Calculated properties

[HSE06-D3(BJ)//r2SCAN+rVV10] amorphous SiO₂ with 1.4 × 10¹⁴ free OH groups/cm², etch step (*O)SiF3 + HF(g) → *OH + SiF4(g) (HF breaking the last Si-O back bond, with a neighbouring group of the surface as the proton's relay; once the site has reacted with 2 HF), reaction site: Si, initial bonds to F: 1.56, 1.57 and 1.58 Å, to O: 1.59 Å, bond broken: 1.59 Å, cell area: 1.45 nm² (remark: not checked against measurements; one patch of a glass that a learned potential made; one site of one small amorphous model; the surface is metastable, as it has a lower form): binding energy of the reactant to the surface (negative if bound) = -0.43 eV, ΔE (separated reactants → separated products) = 0.08 eV, ΔE_rxn (separated reactants → separated products, best site found) = -0.03 eV, E(adsorbed products) − E(separated reactants) = -0.21 eV, desorption energy of the gas-phase product = 0.29 eV
[DFT-r2SCAN] diamond cubic Si, complex of an Al substitutional and a C substitutional (Al_Si–C_Si), global-minimum configuration found for each charge state: relaxation volume of the defect with charge -1, electron chemical potential at the VBM = -20.4 Å³, relaxation volume (charge state -1, electron reservoir at the CBM) = -17.5 Å³, biaxial strain coefficient of the formation energy ((001) plane, tensile strain positive) in charge state -1, Fermi energy at the valence-band maximum = 156 meV/%, strain sensitivity of the defect formation energy under [110] uniaxial tensile stress, signed minimum over orientations (q = -1, Fermi level at VBM) = 69 meV/%, upper limit over orientations of the formation energy vs. tensile strain slope, uniaxial stress along [110], charge -1, Fermi energy at the valence band edge = 77 meV/%
[HISS] Si dangling bond (Ge, O, Si back bonds) near the interface in HfO₂/SiO₂/Si₀.₅Ge₀.₅(001) strained to match Si, distance into Si₀.₅Ge₀.₅ from interface 1: 0.6 Å (upper (001) face of Si₀.₅Ge₀.₅, SiO₂ overlayer) (remark: one site in one model; shallow levels aren't counted): thermodynamically stable charge state for EF at the Si₀.₅Ge₀.₅ valence band maximum = 1 e, q(EF = E_CBM), Si₀.₅Ge₀.₅ = 0.00 e
[rev-vdW-DF2] clean alpha-Al₂O₃ (0001), band of the Hf-Cl stretch of Cl bonded to Hf (one mode per cell) at the reacting site after the step HfCl4 → HfCl3* + Cl*, computational cell 1.4 nm² in area (remark: such values missed their lab check in r2SCAN+rVV10; the product may have lower forms; less sure, as it couples to atoms that were held): harmonic frequency = 369 cm^-1
[DFT-PBEsol] tetragonal P42/nmc ZrO₂ with Ge substituting 25% of the cations, relaxed lattice parameters and positions (zero stress), one Zr₂₄Ge₈O₆₄ SQS, no configurational averaging (remark: not checked against measurements; the tetragonal cell is distorted, and is tetragonal only on average): average ion-clamped dielectric constant ε∞ = 5.27
[CCSD(T)//ωB97X-D3(BJ)] gas-phase DI channel e⁻ + ReO₂Cl → 2e⁻ + ReO₂⁺ + Cl (remark: not checked against measurements; some of this molecule's thresholds have a large triples correction; a ground state's spin is unsure): thermochemical reaction threshold ΔE(0 K) = 13.95 eV
[r2SCAN+rVV10] amorphous TiO2 with 4.1 OH per nm², reaction O-H* + Ru(EtCp)2 → O-Ru(EtCp)* + EtCpH (Ru(EtCp)2 = bis(ethylcyclopentadienyl)ruthenium) at a full inhibitor layer of pyridine (bound by pyridine + H* → C5H6N*; 1.4 per nm²), 1.46 nm² cell (remark: one patch of a glass that a learned potential made; the reference layer relaxed to a lower form): q_Bader of the reacting O atom at the transition state = -1.10 e, q_Bader of the reacting H atom at the transition state = 0.41 e, q_Bader of the reacting Ru atom at the transition state = 0.82 e, q_Bader of the reacting C atom at the transition state = -0.18 e
[DFT-r2SCAN] a-In₂O₃, In atom (bonded to 5 O; 3.20 Å from the defect) at an O vacancy holding one H (charge -1; as H on metal; the missing O was bonded to 3 In; nearest metals In at 2.1 Å, In at 2.4 Å, In at 2.5 Å, In at 3.2 Å and In at 3.6 Å) (remark: not checked against measurements; a learned potential made the glass; it may ionize in a larger cell; metals trap two of the electrons, and in HSE06 such forms are almost never as stable as charge +1; includes a lasting rearrangement of the glass; without the cell's charged background, about 0.2 eV higher per unit of positive charge; with the core hole its sign may differ): initial-state chemical shift of the In 1s binding energy from its mean in the defect-free film = 0.06 eV, initial-state chemical shift of the In 1s XPS binding energy from the same atom's defect-free value = 0.03 eV
[PBE0-D3(BJ)//ωB97X-D3(BJ)] electron attachment to an isolated AlCl(NiPr₂) molecule with dissociation into neutral AlCl and the NiPr₂⁻ anion (remark: not checked against measurements): thermochemical reaction threshold ΔE(0 K) = 1.24 eV
[DFT-r2SCAN] P-substituted 3C-SiC (F-43m) at a doping level of 3.0×10²¹ atoms/cm³ (6.25% of C lattice positions), periodic charge-neutral doping, pristine r2SCAN lattice constants, SOC not included (remark: not checked against measurements): Fermi energy referenced to the CBM (RBA, dopant-free host, same electron density) = 0.960 eV, rigid-band density of states at the Fermi level of the undoped host at the same electron concentration = 5.6e+21 per eV per cm³
[RPBE//rev-vdW-DF2] atomic H overlayer on CsCl-type RuSi(110) terminated by both Ru and Si, slab area 0.97 × 10⁻¹⁴ cm² per cell (remark: not checked against measurements): mean energy of formation per adsorbate from H₂(g) at 14.4 per nm² = -0.03 eV, mean energy of formation per adsorbate from H₂(g) at 16.5 per nm² = -0.02 eV
[DFT-r2SCAN] C vacancy (V_C) near the interface of SiO₂ with the polar basal faces of 4H-SiC, 3.1 Å from interface 2 toward the 4H-SiC bulk, C face (0001̄) of 4H-SiC in contact with SiO₂, Si-coordinated site, CN = 4 (remark: one site in one model; the same calculation in HSE06 missed its lab check): effective U for charge state -2 = 0.91 eV